DFT results

With HSE06-D3(BJ)//r²SCAN+rVV10, we obtain for the reaction Si-H* + PH3 → Si-PH2* + H2 on H-covered Si0.5Ge0.5(100)-(2×1) in which both atoms of every dimer carry one H each (in-plane cell area 1.22 nm²) (remark: r2SCAN+rVV10 missed its lab check on barriers; one random arrangement of the alloy) an activation barrier (from the adsorbed state) of 2.14 eV and a transition-state energy (relative to the separated reactants) of 1.80 eV.

Calculations on the reaction dmap* → CH3N(CH2)CH2CH(CH3)O* + H* on Ni-terminated δ-Ni2Si(100) (axes b < a < c) (dmap: 1-dimethylamino-2-propoxide) with harmonic transition-state theory on r²SCAN+rVV10//rev-vdW-DF2 (remark: the same calculation in rev-vdW-DF2 missed its lab check on barriers) yield a log10 of the forward rate constant in s⁻¹ (200 °C) of 3.7, a log10 of the forward rate constant in s⁻¹ (300 °C) of 5.3, a log10 of the forward rate constant in s⁻¹ (400 °C) of 6.5 and a log10 of the backward rate constant in s⁻¹ (300 °C, per site at unit coverages) of 7.3.

Calculations on the aqueous cleavage of the Si-N bond of Si(NHSiH3)3-NH2 (a cluster model of silicon nitride) by water (helped by ethylenediamine) (3 further explicit waters, etchant at 1 mol/L, associative path) with r²SCAN-D4/SMD//B3LYP-D4 (remark: this method missed its lab check; in ωB97M-V/SMD it lies below a neighboring minimum, so is no barrier from that side) yield a Gibbs energy of the third transition state relative to the separated reactants (Si-N breaks, 25 °C) of 12.1 kJ/mol.

Calculations on Si (space group Fd-3m) ([100] tensile test at a constant confining pressure of 8 GPa, other stresses relaxed, stress and strain measured from the hydrostatically compressed state) with RPBE yield a true tensile stress (at 1% tensile strain) of 1.30 GPa, a true tensile stress (at 2.5% tensile strain) of 3.32 GPa, a true tensile stress (at 5% tensile strain) of 6.86 GPa, a true tensile stress (at 7.5% tensile strain) of 10.6 GPa, a true tensile stress (at 10% tensile strain) of 14.3 GPa and a true tensile stress (at 12.5% tensile strain) of 18.0 GPa.